1. cobalt chloride (CoCl3) (space group No. 148): HSE12s theoretical Eg^dir 3.810 eV